DFT results

[rev-vdW-DF2] dissociation of adsorbed Ni(CO)4 into adsorbed Ni(CO)3 and CO on mixed Al/Ni-terminated NiAl(110) precovered with 12.8 aluminum atoms per nm², 0.94 nm² cell (remark: this method puts whole depositions too far uphill; the surface itself rearranges; an adsorbed state may be short-lived): reaction energy (each species adsorbed separately) = -0.34 eV
[RPBE//rev-vdW-DF2] the reaction CH3OH* → CH3* + OH* on Ru(0001) precovered with 11.8 O per nm², 1.02 nm² cell (remark: not checked against measurements): reaction energy (each species adsorbed separately) = 0.59 eV
[r2SCAN+rVV10] Co(0001) bearing 4.8 terrace Cl per nm², etch step *CoCl + *Cl → CoCl2(g) (the Co is an adatom, and takes Cl from the terrace), 0.84 nm² cell (remark: not checked against measurements; the open-shell product is less sure): reaction energy (to the separated products) = 2.83 eV, desorption energy of the gaseous product = 2.80 eV, desorption energy of the gaseous product (from its lowest adsorbed form found) = 3.01 eV
[r2SCAN on r2SCAN+rVV10 geometries] a-WO3, reaction W-O + NH3 → W-NH2 + H-O of one molecule with one W-O bond, mean over 3 typical bonds (remark: the same calculation in r2SCAN+rVV10 missed its lab check on reaction energies; a learned potential made the glass; its cells are open ones, with large voids; the search is unsure in glasses with a metal; at some sites the attacked bond doesn't fully break): reaction energy (from the free gas and the empty glass, negative if favourable) = 0.10 eV
[optB88-vdW//rev-vdW-DF2] bond scission SiH3Cl* → SiH3* + Cl* on Ru/Si-terminated CsCl-structure RuSi(110) bearing 3.1 coadsorbed PF3 per nm², 0.97 nm² cell (remark: not checked against measurements; it may split as it lands): reaction energy (each species adsorbed separately) = 0.14 eV
[rev-vdW-DF2] HCOOH* → CHOH* + O* on Rh(111) precovered with 3.0 CH2CHCH2/nm², 1.01 nm² cell (remark: not checked against measurements): reaction energy (each species adsorbed separately) = 0.17 eV
[r2SCAN+rVV10//rev-vdW-DF2] C2H6* → C2H5* + H* over the clean Al-terminated D023-ZrAl3(110) surface (remark: not checked against measurements): reaction energy (each species adsorbed separately) = 0.17 eV
[optB88-vdW//rev-vdW-DF2] dissociation of adsorbed CH2N into adsorbed CH2 and N on Ni/Si-terminated NiSi(010) (b < a < c setting) (remark: not checked against measurements): reaction energy (each species adsorbed separately) = -0.92 eV